With HSE06 on r2SCAN geometries, we obtain for an In atom (bonded to 6 O; 2.76 Å from the defect) at an O vacancy holding two H (charge +2; as one H on metal and a hydroxyl; the missing O was bonded to 3 In; nearest metals In at 2.1 Å, In at 2.1 Å, In at 2.2 Å, In at 3.0 Å and In at 3.5 Å) in amorphous InGaZnO_x (In/Ga/Zn molar ratio 4/1/1) (remark: such values missed their lab check, which had only other elements; a learned potential made the glass; the structure isn't a minimum in HSE06) a ¹¹⁵In quadrupolar coupling constant C_Q of -205 MHz. Calculations on gaseous Mo(O2CH)2 (name: bis(formato)molybdenum) with binary-encounter-Bethe (BEB) theory on G0W0 levels//ωB97X-D3(BJ) (remark: not checked against measurements) yield a rate coefficient for ionization by electron impact (Maxwell–Boltzmann distribution, k_BT_e = 2 eV) of 4.6e-16 m³/s, a rate coefficient for ionization by electron impact (Maxwell–Boltzmann distribution, k_BT_e = 3 eV) of 3.3e-15 m³/s, a rate coefficient for ionization by electron impact (Maxwell–Boltzmann distribution, k_BT_e = 5 eV) of 2e-14 m³/s and a rate coefficient for ionization by electron impact (Maxwell–Boltzmann distribution, k_BT_e = 10 eV) of 1e-13 m³/s. With r2SCAN with semicore states, we obtain for an In atom (bonded to 5 O at 2.04 to 2.51 Å) in amorphous InGaZnO_x (In/Ga/Zn molar ratio 1/4/1) (defect-free, quenched sample 3) (remark: such values missed their lab check, which had only other elements; a learned potential made the glass) a ¹¹⁵In quadrupolar coupling constant C_Q of -318 MHz. Calculations on Cr on Ga's site in zinc-blende GaAs (F-43m) (charge -1, spin 2, about Cs symmetry, nucleus: Ga with 4 As at 2.44 to 2.47 Å, 3.99 Å from the atom with the most spin, mean of 4 alike) with HSE yield a net spin within the atom's Voronoi cell of 0.009 electrons, a s-orbital spin population in the atom's PAW sphere of 0.005 electrons and a site-projected net spin of p character (PAW sphere) of 0.004 electrons.